HSE06-D3(BJ)//r2SCAN+rVV10 with a CCSD(T) cluster correction predicts that the etch step (*Si)(*SiF)2SiF + F2(g) → (*Si)(*SiF)SiF2 + *SiF2 (F2 breaking the Si-Si chain bond) on F-Si(110) surface with each top Si atom singly terminated (A_cell = 1.25 nm²) (remark: r2SCAN+rVV10 missed its lab check on barriers; a lower path may exist; for an etchant aimed at that atom, though a free one may go elsewhere) has an activation barrier (from the adsorbed state) of 0.40 eV, a transition-state energy (relative to the separated reactants) of 0.32 eV and an overall barrier (largest rise from any state to a later one) of 0.40 eV. RPBE//r2SCAN+rVV10 predicts that the etch step (*Ge)(*GeH)(*Si)Si(OH) + HF(g) + HF(g) → (*Ge)(*Si)SiF(OH) + *GeH2 + HF(g) (HF breaking the Si-Ge dimer bond, with a second HF as the proton's relay) on Si0.5Ge0.5(100) with each Si–Ge dimer capped by OH at Si and H at Ge, alternating sides along the row (central Si, starting bonds to O/Si/Ge/Ge = 1.66/2.36/2.40/2.46 Å, dissociation of the 2.46 Å bond, 1.22 nm² per cell) (remark: r2SCAN+rVV10 missed its lab check on barriers; a higher saddle may lie on the way; one random arrangement of the alloy) has an activation barrier (from the adsorbed state) of 1.44 eV. RPBE//r2SCAN+rVV10 gives the reaction O-Co(C5H5)* + HCOOH → O-Co(O2CH)* + CpH (co-reactant's ligand exchange; following O-H* + CoCp2 → O-Co(C5H5)* + CpH; the grafted Co is bonded to one O and one OH of the surface) on α-cristobalite SiO2(101) with 4.9 single Si-OH groups per nm² (in-plane supercell area 1.63 nm²) (remark: r2SCAN+rVV10 missed its lab check on barriers; a lower path may exist; a spin crossing wasn't calculated; its electronic state is in doubt; the reference surface isn't in its lowest form) an activation barrier (from the adsorbed state) of 0.86 eV, a transition-state energy (relative to the separated reactants) of 0.40 eV and an overall barrier (largest rise from any state to a later one, desorption included) of 0.86 eV. rev-vdW-DF2//r2SCAN+rVV10 gives the reaction O-H* + SiCl4 → O-SiCl3* + HCl (first ligand exchange) on hydroxylated monoclinic HfO2(-111), with 2.3 terminal OH, 2.3 bridging OH and 2.3 H2O per nm² (1.31 nm² cell) (remark: r2SCAN+rVV10 missed its lab check on barriers; a higher saddle may lie on the way; other bonds change too; the saddle covers only part of the step) an activation barrier (from the adsorbed state) of 0.64 eV, a transition-state energy (relative to the separated reactants) of -0.12 eV and an overall barrier (largest rise from any state to a later one, desorption included) of 1.46 eV. rev-vdW-DF2//r2SCAN+rVV10 predicts that the reaction CH3* + H* → CH4(g) (recombinative desorption) at an adatom and the nearest rest atom (N-CH3 and In-H) on (2×2) N-adatom reconstruction of InN(0001) (otherwise H-covered) (in-plane supercell area 1.30 nm²) (remark: r2SCAN+rVV10 missed its lab check on barriers; a lower path may exist) has an activation barrier of 3.70 eV and a reverse barrier (from the adsorbed products) of 2.55 eV. rev-vdW-DF2//r2SCAN+rVV10 gives the etch step CHF3(g) → CHF (on 4 Nb) + 2 F (each on 3 Nb) (CHF3 breaking its C-F bond) on bare Nb(110) (1.23 nm² cell) (remark: not checked against measurements) an activation barrier (from the adsorbed state) of 0.62 eV, a transition-state energy (relative to the separated reactants) of 0.50 eV, a reverse barrier of 5.26 eV and an overall barrier (largest rise from any state to a later one) of 0.62 eV. rev-vdW-DF2//r2SCAN+rVV10 gives the reaction N-H* + Pt(MeCp)Me3 → N-Pt(MeCp)Me2* + CH4 (first ligand exchange) on β-Si3N4(0001) with 6.0 NH2 and 6.0 NH per nm² (1.50 nm² cell) (remark: r2SCAN+rVV10 missed its lab check on barriers) an activation barrier (from the adsorbed state) of 2.04 eV, a transition-state energy (relative to the separated reactants) of 1.48 eV, a reverse barrier (from the adsorbed products) of 1.25 eV and an overall barrier (largest rise from any state to a later one, desorption included) of 2.04 eV. r2SCAN+rVV10 gives the reaction SbH* → Sb* + H* (decomposition of an adsorbed fragment; the group's H moves to a surface Ge atom that is three or more bonds from its site) bridging neighbouring atoms of two dimers in one row (Ge and Ge) on otherwise clean Ge(001)-2×1 (2.56 nm² cell) (remark: this method missed its lab check on barriers) an activation barrier of 1.25 eV and a reverse barrier of 1.65 eV. RPBE//r2SCAN+rVV10 gives the etch step *Ni + *Br → NiBr(g) (the Ni is an adatom, and takes Br from the terrace) on Ni(111) with 1.2 Br per nm² on its terrace (0.83 nm² cell) (remark: not checked against measurements) an activation barrier of 0.17 eV and a reverse barrier (from the adsorbed products) of 0.33 eV. HSE06-D3(BJ)//r2SCAN+rVV10 predicts that the reaction O-H* + SiMe(NMe2)3 → O-SiMe(NMe2)2* + HNMe2 (first ligand exchange) on hydroxylated α-Al2O3(0001), with 15.3 bridging OH per nm² (A_cell = 1.37 nm²) (remark: r2SCAN+rVV10 missed its lab check on barriers) has an activation barrier (from the adsorbed state) of 2.18 eV, a transition-state energy (relative to the separated reactants) of 1.28 eV, a reverse barrier (from the adsorbed products) of 2.65 eV and an overall barrier (largest rise from any state to a later one, desorption included) of 2.18 eV. ωB97M-V//r2SCAN+rVV10 gives the reaction O-Zr(NEtMe)3* + H2O → O-Zr(NEtMe)2(OH)* + HNEtMe (co-reactant's ligand exchange; following O-H* + Zr(NEtMe)4 → O-Zr(NEtMe)3* + HNEtMe; the grafted Zr is bonded to one O and one OH of the surface) on hydroxylated hexagonal La2O3(0001) (10.0 OH nm⁻²) (in-plane supercell area 1.20 nm²) (remark: r2SCAN+rVV10 missed its lab check on barriers; a higher saddle may lie on the way; the barrier may be largely the molecule's release from another site; the saddle covers only a later part of the step) an activation barrier (from the adsorbed state) of -0.01 eV, a transition-state energy (relative to the separated reactants) of -0.77 eV and an overall barrier (largest rise from any state to a later one, desorption included) of 1.26 eV. PBE0-D3(BJ) on r2SCAN+rVV10 geometries predicts that the reaction Ti-O + CH3OH → Ti-OCH3 + H-O of one molecule with one Ti-O bond in amorphous TiO2 network (for the bond with the lowest-lying transition state identified) (remark: barely checked against measurements; a learned potential made the glass; probably about 0.2 eV too low, to judge by coupled cluster on molecules; the search is unsure in glasses with a metal; the molecule may have easier ways to react; the attacked bond doesn't fully break) has an activation barrier (from the molecule's lowest state beside the bond) of 0.22 eV. RPBE//r2SCAN+rVV10 gives the etch step *GaCl2 + HCl(g) → *GaCl2-Cl + H (on 1 P), where Cl is shared with Ga (HCl splitting its H-Cl bond; once the site has reacted with 2 HCl) on clean (110) surface of GaP (1.25 nm² slab cell) (remark: not checked against measurements) an activation barrier (from an intermediate) of 1.12 eV, a transition-state energy (relative to the separated reactants) of 0.28 eV and a reverse barrier (from an intermediate) of 1.53 eV.